Computed values

ordered AlAs0.4Sb0.6 (I-4m2), under biaxial strain of +1% in the (001) plane; r2SCAN; cell volume per atom 27.0 Å³/atom
Ta4Mo (R-3m), under uniaxial strain of +2.25% in the [11-20] direction; PBEsol (remark: without LO-TO splitting); highest Γ-point phonon frequency 207 cm⁻¹
ordered Sc0.25Ga0.5Al0.25N (Amm2), under uniaxial strain of +0.75% in the [100] direction; evGW0@r2SCAN; computed minimum direct energy gap 4.202 eV
RuAl7 (Cmmm); r2SCAN; crystallographic density Dx 4.019 g/cm^3; mean NN distance 2.728 Å; lattice parameter a 5.495 Å; b 7.835 Å; cell parameter along the c axis 5.565 Å; ⟨d⟩ from the Ru site to its 12 NNs 2.754 Å
Sc2CuGa (P4/mmm); rev-vdW-DF2; electronic density of states near the Fermi level (within about 0.2 eV) 0.922 states/eV per atom
CsInBr2 (R-3m), ε_biax = +2.25% in the (0001) plane, all other strains zero; rev-vdW-DF2; energy difference ΔE with respect to the unstrained lattice 4.185 meV atom⁻¹; average in-plane normal stress (+ tensile, − compressive) 0.665 GPa
Ni2Al (I4/mcm), at 8 GPa; PBEsol; cell volume per atom 11.3 Å³/atom
ordered Ba2Sb0.25As0.75 (Amm2); rVV10 (remark: doubtful: it includes the strain energy of another functional's geometry); E_f -0.88 eV per atom